cyclo[C(C(C)(CH3))CHCHC(CH2)CHCH]* → cyclo[C(C(C)(CH3))CHCHC(CH)CHCH]* + H* on Ru(10-11) by harmonic transition-state theory on rev-vdW-DF2 (remark: this method missed its lab check on barriers) → log10(kf/s⁻¹) at 200 °C 8.8, log10(kf/s⁻¹) at 300 °C 9.5, log10(kf/s⁻¹) at 400 °C 10.1, log10(k_rev/s⁻¹) at 300 °C, per site at unit coverages 8.2